InSc₂Zn₂ in Cmmm was studied in r2SCAN meta-GGA, where its volume per atom equals 19.2 Å3/atom.

Within r²SCAN+U, CrF₆Tl₂ in P3̄m1 is found to have an energy separation to the next valence band of the same spin of 0.06 eV.

BaGeO₆Te in P3̄1c was studied in r2SCAN meta-GGA, where its ΔE(VB1–VB2) equals 0.00 eV.

Within r²SCAN+rVV10, BaS₄TlU in I4mm is found to have a CBM effective mass of 5.10 mₑ.

CuFe₃Zr₂ in P6₃/mmc was studied in r2SCAN meta-GGA, where its reflectance at a wavelength of 450 nm equals 61 %, its reflectance at a wavelength of 550 nm equals 59 %, its reflectance at a wavelength of 633 nm equals 60 % and its reflectance at a wavelength of 650 nm equals 62 %.

Within r²SCAN+rVV10, Ba₂K₂S₆U in C2/m is found to have a 3p orbital population per K atom (occupied states) of 6.0, an occupied K 3p band centre relative to the VBM of -12.94 eV, a 5p orbital population per Ba atom (occupied states) of 6.0, an occupied Ba 5p band centre relative to the VBM of -11.80 eV, a 6d orbital population per U atom (occupied states) of 2.9 and a 5f orbital population per U atom (occupied states) of 2.7.

IrOY₃ in Cmcm was studied in r2SCAN meta-GGA, where its C44 equals 23.0 GPa, its C55 equals 66.5 GPa and its C66 equals 41.8 GPa.

Within r2SCAN meta-GGA, AgZnZr in P6₃/mmc is found to have a volume-normalized absorption cross section of a small nanosphere in water (400–700 nm) of 15 μm²/μm³ and a volume-normalized absorption cross section of a small nanosphere in water (700–1350 nm) of 3.2 μm²/μm³.

Within r2SCAN meta-GGA, CeLaSi in I4/mmm is found to have a volume-normalized absorption cross section of a small nanosphere in water (400–700 nm) of 17 μm²/μm³ and a volume-normalized absorption cross section of a small nanosphere in water (700–1350 nm) of 5.2 μm²/μm³.

Within r²SCAN+rVV10, Bi₂La₂PSc₂ in I4/mmm is found to have a color coordinate L* of 67, a CIE 1976 a* coordinate of -1, a b* coordinate in CIELAB colour space of 1 and a chroma C* of 1.

Al₂₀CeV₂ in Fd3̄m was studied in r2SCAN meta-GGA, where its calculated energy band gap equals 0.00 eV.

B₃BaCsH₁₂ in P2₁2₁2 was studied in r²SCAN + SOC, where its spin-splitting energy ΔE (VB) equals 0.00 meV and its SOC-induced conduction-band spin splitting equals 28 meV.